When Te(Bi) in K2Ca2SbBi (space group P4mm) (1 in 4) is calculated with DFT-r2SCAN (remark: doubtful: the moment doesn't fit the electron count, so bands are partly filled on this k-mesh), the cell spin magnetic moment is 0.778 Bohr magnetons and the largest on-site spin moment is 0.038 Bohr magnetons.

We ran MS-PBEl on InGeTe2 (space group R-3m) and found that its average DOS within approximately ±0.2 eV of the Fermi level is 0.413 states/eV per atom and its average electron speed at the Fermi level is 7.530 10⁵ m/s.

When In2GaPSb2 (11-20) (space group P3m1) (8.7 Å film) is calculated with DFT-r2SCAN, the ionization energy is 4.93 eV.

We ran TM on the (001) facet of potassium hexabromoiridate(IV) (space group C2/m) (17.8 Å film) and found that its magnetic moment per atom is 0.11 Bohr magnetons per atom.

When La2InGa (110) (space group Fm-3m) (8.1 Å film) is calculated with PET-OMat-S (machine-learned potential), the γ_surf is 0.73 J/m².

We ran BLYP on Ir8Rh2Co (space group C2/m) and found that its average DOS within approximately ±0.4 eV of the Fermi level is 1.136 states/eV per atom, its spin polarisation near the Fermi level is 0.66 % and its largest on-site spin moment is 0.950 Bohr magnetons.

When Pb2Sn2SSe3 (110) (space group P4mm) (9.0 Å film) is calculated with sX-LDA, the theoretical band gap is 0.67 eV.

We ran DFT-r2SCAN on Y(Pa) in protactinium diphosphide (space group P4/nmm) (1 in 8) and found that its unit cell dimension a is 3.856 Å, its c-axis lattice parameter is 7.984 Å, its average of the 9 shortest interatomic distances from the doping site is 2.965 Å and its relative change in volume per atom is 1.162 %.

When ScSbSe3 (space group P2_1/m) is calculated with DFT (LDA) (remark: doubtful: it includes the strain energy of another functional's geometry), the ΔE_f is -0.96 eV/atom.

We ran HSE06+D3 on digallium pentatelluride (space group P-1) and found that its unit cell dimension a is 13.56 Å, its unit-cell parameter b is 4.152 Å, its c-axis lattice parameter is 10.05 Å, its mass per unit volume is 5.672 g cm⁻³, its nearest-neighbor distance averaged over all atoms is 2.658 Å and its Ga–neighbour distance averaged over the 4 closest atoms is 2.652 Å. In the lab, Ga2Te5 (tetragonal, I4/m) shows a density of 5.85 g/cm³.

When a neutral Pd vacancy (next to 2 As and 2 Ge) in La2Pd4Ge3As (space group P4mm) (30-atom cell, from the pure elements) is calculated with DFT-r2SCAN, the formation energy is 1.09 eV.

We ran DFT-r2SCAN on Ti3Rh (001) (space group Cmcm) (8.8 Å film) and found that its γ_surf is 2.18 J/m².

We ran r²SCAN+SOC on a neutral Y vacancy in Y2PdCu3Ga4 (space group P-4m2) (30-atom cell) and found that its average DOS within approximately ±0.4 eV of the Fermi level is 0.451 states/eV per atom.

When Mg(In) (site 3 of 3) in In3N2P (space group Cmc2_1) (1 in 12) is calculated with DFT-PBEsol, the ΔE_sub is -0.72 eV.

We ran DFT (LDA) on Br(O) (6-fold site) in barium zirconate (space group I4/mcm) (1 in 24) (remark: doubtful: it includes the strain energy of another functional's geometry) and found that its ΔE_sub is 5.65 eV.

We ran DFT-PBEsol on Co(Ta) in 211 MAX phase Ta2AlC (1 in 16) and found that its average DOS within approximately ±0.4 eV of the Fermi level is 0.387 states/eV per atom.

When Hf5N4 (100) (space group I4/m) (10.6 Å film) is calculated with r²SCAN+D3(BJ), the average DOS within approximately ±0.2 eV of the Fermi level is 0.473 states/eV per atom.

When a neutral Sn vacancy (next to 4 C) in Sn3Si3C4Ge2 (space group Cm) (36-atom cell, from the pure elements) is calculated with PET-MAD-S 1.6 (machine-learned potential), the formation energy is 2.49 eV.

We ran r²SCAN+SOC on neutral V(Pt) (site 1 of 3) in Pt5Ag (space group P4/mmm) (24-atom cell, Pt-rich) (remark: doubtful: it includes the strain energy of another functional's geometry) and found that its formation energy is 0.55 eV.

When neutral La(Na) (site 2 of 2) in Na2LaTlI6 (space group R3) (30-atom cell, from the pure elements) is calculated with MACE-MPA-0 (machine-learned potential), the formation energy is 0.56 eV.

We ran EAM (force field) on Co5NiPt2 (space group Amm2) and found that its energy of mixing ΔE_mix (reference states: Co5Pt3 and Co5Ni3, both in space group Cmmm) is -11.90 meV per atom.

When a neutral Pt vacancy (site 2 of 2) in Pt6PdNi8 (space group C2/m) (30-atom cell, from the pure elements) is calculated with DFT-HSE06 (remark: doubtful: it includes the strain energy of another functional's geometry), the formation energy is 1.01 eV.

We ran PET-OMat-S (machine-learned potential) on a neutral As vacancy in KCaAs (space group P4/nmm) (24-atom cell, from the pure elements) and found that its formation energy is 3.45 eV.

We ran PET-OMat-S (machine-learned potential) on CaRh2Ge2 (space group P4/nmm) and found that its lowest zone-centre optic mode frequency (negative when imaginary) is 60.32 cm⁻¹.

When neutral V(Ge) (site 1 of 2) in dinickel germanide (space group P-62m) (27-atom cell) is calculated with DFT-PBEsol, the average DOS within approximately ±0.4 eV of the Fermi level is 0.760 states/eV per atom.

We ran DFT-HSE06 on the (100) surface of Sr2Pd2Ga (space group Immm) (8.6 Å film) (remark: doubtful: it includes the strain energy of another functional's geometry) and found that its γ_surf is 0.76 J/m².

We ran DFT-r2SCAN on neutral V(Co) in LaIrCoSi2 (space group I-4m2) (25-atom cell) and found that its average DOS within approximately ±0.4 eV of the Fermi level is 0.467 states/eV per atom.

We ran DFT-r2SCAN on La(Sr) (site 2 of 2) in BaSr2Cu (space group R3m) (1 in 14) and found that its ΔE_sub is 0.14 eV.

When Hg5Se3Te2 (space group Imm2) is calculated with HSEsol, the theoretical band gap is 0.00 eV.

We ran rev-vdW-DF2 on HfTaTi2Se8 (space group C2/m) and found that its ΔE_f is -1.11 eV/atom.

When Zr4CoPd (101) (space group P4/mcc) (8.2 Å film) is calculated with SG4, the work function Φ is 3.45 eV.

When a neutral Sn-on-Sr antisite in Sr3Ir4Sn4 (space group I-42m) (33-atom cell) is calculated with r²SCAN+SOC, the average DOS within approximately ±0.4 eV of the Fermi level is 0.466 states/eV per atom.